Calculated properties

[r2SCAN] CoNi4Si10 (Immm), neutral silicon-site vacancy (next to 4 Ni), 30-atom cell: density of states N(E) averaged over approximately E_F ± 0.4 eV = 0.213 states/eV per atom
[PBE] Au (Cmcm), substitutional silver, under +0.8% of biaxial strain in the (11-20) plane, 6.25% Ag (remark: doubtful: the k-mesh, or the interpolation on it, may be too coarse): density of states N(E) averaged over approximately E_F ± 0.4 eV = 0.315 states/eV per atom
[PBEsol] delta-AuSn (P63/mmc), antimony substitutional on tin, 1 in 16: density of states N(E) averaged over approximately E_F ± 0.4 eV = 0.355 states/eV per atom
[r2SCAN] MnFe2Pd4Ni5 (Pmm2), cobalt substitutional on nickel (next to 4 Fe, 4 Ni and 4 Pd), 20% Co: density of states N(E) averaged over approximately E_F ± 0.4 eV = 0.572 states/eV per atom, spin polarization P close to the Fermi level = -52.21 %, total spin magnetic moment of the cell = 16.05 μ_B, largest atomic spin magnetic moment = 3.746 μ_B
[r²SCAN+D3(BJ)] Nb2W2S5Te2Se (Pm) (remark: doubtful: the average over energy may be far from the value at the Fermi level itself, and can even change the other way): density of states N(E) averaged over approximately E_F ± 0.4 eV = 0.347 states/eV per atom
[r2SCAN] Hf2SiAs3 (P-4m2), phosphorus substitutional on arsenic (8-fold site), 1 in 12: density of states N(E) averaged over approximately E_F ± 0.4 eV = 0.277 states/eV per atom
[r2SCAN] ordered MnS0.5Se0.5 (C2/m), under +3.6% of biaxial strain in the (11-20) plane ({110} on the underlying cubic axes) (remark: not the ground state): density of states N(E) averaged over approximately E_F ± 0.4 eV = 0.292 states/eV per atom, spin polarization P close to the Fermi level = 13.04 %, largest atomic spin magnetic moment = 4.265 μ_B
[PBEsol] HfTi2NbSi8 (Pm), neutral titanium-site vacancy (site 1 of 2), 24-atom cell: density of states N(E) averaged over approximately E_F ± 0.4 eV = 0.256 states/eV per atom
[rSCAN] NbVS2Se2, nanosheet: density of states N(E) averaged over approximately E_F ± 0.4 eV = 0.464 states/eV per atom, spin polarization P close to the Fermi level = 42.76 %, largest atomic spin magnetic moment = 1.441 μ_B
[PBEsol] Zr2Ta5C7 (C2/m), neutral zirconium-site vacancy, 28-atom cell: density of states N(E) averaged over approximately E_F ± 0.4 eV = 0.248 states/eV per atom
[PBE] Li4Au2GaAs (R3m), neutral gallium-site vacancy, 32-atom cell: density of states N(E) averaged over approximately E_F ± 0.4 eV = 0.225 states/eV per atom
[PBE] B2 RuAl, germanium substitutional on aluminum, 1 in 16: density of states N(E) averaged over approximately E_F ± 0.4 eV = 0.702 states/eV per atom
[PBEsol] Li2CuP (P63/mmc): density of states N(E) averaged over approximately E_F ± 0.4 eV = 0.084 states/eV per atom
[LDA (VWN)] Cd3SSe2 (P-3m1) (remark: doubtful): density of states N(E) averaged over approximately E_F ± 0.4 eV = 0.170 states/eV per atom
[LDA] NbMoSe4 (Pmma) (remark: doubtful): density of states N(E) averaged over approximately E_F ± 0.4 eV = 0.496 states/eV per atom
[r²SCAN+rVV10] ZrBr3 (P63/mcm) (remark: doubtful): density of states N(E) averaged over approximately E_F ± 0.4 eV = 0.273 states/eV per atom
[revPBE] SrFe2As2 (I4/mmm) (remark: doubtful): density of states N(E) averaged over approximately E_F ± 0.4 eV = 0.754 states/eV per atom
[LDA] VPt3 (Pm-3m): density of states N(E) averaged over approximately E_F ± 0.4 eV = 1.068 states/eV per atom, spin polarization P close to the Fermi level = 59.15 %, largest atomic spin magnetic moment = 1.268 μ_B [measured: VPt3 (phase not stated): ordered moment 1 μB (for V, 1.7 K, atomically ordered)]
[PBEsol] IrPdGe (P4/nmm), silicon substitutional on germanium, 1 in 8: density of states N(E) averaged over approximately E_F ± 0.4 eV = 0.679 states/eV per atom
[PBEsol] RuNi6Al7 (P4/mmm), Fe substituting for Ni (site 1 of 3), 16.7% Fe: density of states N(E) averaged over approximately E_F ± 0.4 eV = 0.515 states/eV per atom
[PBE] Mn3Fe3Si2 (P-6m2), gallium substitutional on silicon (site 1 of 2), 25% Ga: density of states N(E) averaged over approximately E_F ± 0.4 eV = 1.034 states/eV per atom, spin polarization P close to the Fermi level = 3.11 %, total spin magnetic moment of the cell = 17.32 μ_B, largest atomic spin magnetic moment = 1.497 μ_B
[r2SCAN] AuInSn2 (P-6m2), zinc substitutional on gold, 12.5% Zn: density of states N(E) averaged over approximately E_F ± 0.4 eV = 0.433 states/eV per atom
[r²SCAN+rVV10] Ti2HfCN2 (Imm2): density of states N(E) averaged over approximately E_F ± 0.4 eV = 0.337 states/eV per atom
[r2SCAN] CaCdPb (P-62m): density of states N(E) averaged over approximately E_F ± 0.4 eV = 0.173 states/eV per atom